compound; space group; functional; remark; mean atomic volume [Å^3/atom]
orthorhombic AsB₄NP₂; Pmm2; GFN1-xTB (tight binding); doubtful: it relaxed to a cell whose proportions differ from the given one's by over 8%; 14.2